Calculated properties

CuAl2 [I4/mcm], Ti-C pair (Ti on Al's site and interstitial C), θ phase structure, 96-site supercell, 1.94 Å apart, sharing 1 host neighbour, C beside 3 Al / PBEsol on rescaled r2SCAN geometries (remark: not checked against measurements; the interaction reaches far, so further shells and periodic images may matter; may not be converged with the k-mesh) / binding energy (positive if they attract) 0.131 eV
single Fe adatom on a free-standing pristine 1H-MoS2 monolayer / RPBE on r2SCAN+rVV10 geometries (remark: the same calculation in r2SCAN+rVV10 missed its lab check) / binding energy (at its deepest site, against the free atom, positive if bound) 1.57 eV / energy relative to the free atom (at the transition state for passing through) 0.91 eV
Ga single atom on suspended monolayer h-BN containing a four-atom vacancy cluster (N + 3 nearest neighbours) / r2SCAN+rVV10 (remark: this method missed its lab check) / binding energy (at its deepest site, against the free atom, positive if bound) 6.79 eV / energy relative to bulk Ga (at its deepest site) -3.75 eV / energy relative to an adatom on the pristine sheet (at its deepest site) -6.46 eV
one copper atom on free-standing monolayer 1H-WS2 with oxygen in place of one sulfur of the upper face / RPBE on r2SCAN+rVV10 geometries (remark: the same calculation in r2SCAN+rVV10 missed its lab check) / binding energy (at its deepest site, against the free atom, positive if bound) 0.52 eV / energy relative to the free atom (at the transition state for passing through) 4.73 eV / energy relative to an adatom on the pristine sheet (at its deepest site) 0.02 eV / energy relative to an adatom on the pristine sheet (at the transition state for passing through) 5.27 eV
one sodium atom on an unsupported, defect-free hexagonal bilayer of SiO2 / r2SCAN+rVV10 (remark: this method missed its lab check) / binding energy (at its deepest site, against the free atom, positive if bound) 0.21 eV / energy relative to the free atom (at the transition state for passing through) 0.49 eV / energy relative to bulk Na (at its deepest site) 0.92 eV / energy relative to bulk Na (at the transition state for passing through) 1.62 eV
single Ga adatom on a free-standing pristine 1H-WSe2 monolayer / RPBE on r2SCAN+rVV10 geometries (remark: the same calculation in r2SCAN+rVV10 missed its lab check) / binding energy (at its deepest site, against the free atom, positive if bound) 0.19 eV / energy relative to the free atom (at the transition state for passing through) 3.68 eV
single Br atom on free-standing single-layer 1H-WS2 with a monovacancy in the upper S plane / RPBE-D3(0) on r2SCAN+rVV10 geometries (remark: barely checked against measurements) / binding energy (at its deepest site, against the free atom, positive if bound) 1.97 eV / energy relative to ½ Br2 (at its deepest site) -0.86 eV
single W adatom on a free-standing pristine InSe monolayer / HSE06+rVV10 on r2SCAN+rVV10 geometries (remark: the same calculation in r2SCAN+rVV10 missed its lab check) / binding energy (at its deepest site, against the free atom, positive if bound) 3.74 eV / energy relative to the free atom (at the transition state for passing through) -1.11 eV
freestanding single-vacancy graphene (one C removed) with one Se atom on it / r2SCAN+rVV10 (remark: barely checked against measurements) / binding energy (at its deepest site, against the free atom, positive if bound) 5.71 eV
one Hf atom on suspended single-layer h-BN with a 21.8° tilt GB made of 5-7 rings, B-B bonded / RPBE on r2SCAN+rVV10 geometries (remark: the same calculation in r2SCAN+rVV10 missed its lab check) / binding energy (at its deepest site, against the free atom, positive if bound) 0.97 eV / energy relative to an adatom on the pristine sheet (at its deepest site) -0.85 eV
one Ru atom on defect-free freestanding single-layer 1T-PtS2 / HSE06+rVV10 on r2SCAN+rVV10 geometries (remark: the same calculation in r2SCAN+rVV10 missed its lab check; may not be converged) / binding energy (at its deepest site, against the free atom, positive if bound) 3.03 eV / energy relative to the free atom (at the transition state for passing through) -1.01 eV
copper [Fm-3m], Ti_Cu + C_i defect complex, 108-site supercell / PBEsol on rescaled r2SCAN geometries (remark: not checked against measurements) / binding energy (of the most stable configuration found, positive if they attract) 0.773 eV
one Cs atom on free-standing monolayer 1H-MoS2 with one Mo vacancy / rev-vdW-DF2 on r2SCAN+rVV10 geometries (remark: the same calculation in r2SCAN+rVV10 missed its lab check) / binding energy (at its deepest site, against the free atom, positive if bound) 3.38 eV / energy relative to the free atom (at the transition state for passing through) 2.03 eV / energy relative to an adatom on the pristine sheet (at its deepest site) -1.54 eV / energy relative to an adatom on the pristine sheet (at the transition state for passing through) 3.88 eV
single Cr atom on freestanding monolayer 1H-WSe2 with one W and three adjacent Se atoms removed from the upper face / RPBE on r2SCAN+rVV10 geometries (remark: the same calculation in r2SCAN+rVV10 missed its lab check) / binding energy (at its deepest site, against the free atom, positive if bound) 4.02 eV / energy relative to the free atom (at the transition state for passing through) -3.85 eV / energy relative to an adatom on the pristine sheet (at its deepest site) -3.62 eV / energy relative to an adatom on the pristine sheet (at the transition state for passing through) -3.45 eV
single Re atom on free-standing monolayer 1H-MoS2 with a single Mo vacancy / rev-vdW-DF2 on r2SCAN+rVV10 geometries (remark: the same calculation in r2SCAN+rVV10 missed its lab check; a second code binds it more weakly) / binding energy (at its deepest site, against the free atom, positive if bound) 13.24 eV
Ta single atom + V_S(top) in free-standing 1T-PtS2 monolayer / HSE06+rVV10 on r2SCAN+rVV10 geometries (remark: the same calculation in r2SCAN+rVV10 missed its lab check; a lower state that displaces an atom of the sheet isn't counted; a site away from the opening is lower) / binding energy (at its deepest site, against the free atom, positive if bound) 8.03 eV